HSE06 run on orthorhombic SnZnAuZr in Pmmm, #47 finished: calculated bandgap energy = 0.00 eV
LDA run on monoclinic Pb₂CdI₆ in C2/m, #12, on the lattice of MgPb2I6 finished: calculated bandgap energy = 1.71 eV
TM run on tetragonal CuCoHfSi₂ in I4̄m2, #119, on the lattice of HfRhCuSi2 finished: calculated bandgap energy = 0.00 eV
r2SCAN run on monoclinic ordered Si₀.₅Sn₀.₅O₂ in P2₁/c, #14 finished: calculated bandgap energy = 2.98 eV
HSE06 run on monoclinic LaAcCs₂TeS₃ in Pm, #6 finished: calculated bandgap energy = 2.71 eV
r2SCAN+D4 run on tetragonal Be₄HgS₅ in I4̄m2, #119, -2% uniaxial strain along [110] finished: calculated bandgap energy = 2.39 eV
HSE06+D3(BJ) run on hexagonal ZrTe₂ in P6₃mc, #186 finished: calculated bandgap energy = 0.00 eV
HSE06+D3(BJ) run on orthorhombic SiGeS₂Se₂ in Imma, #74 finished: calculated bandgap energy = 2.19 eV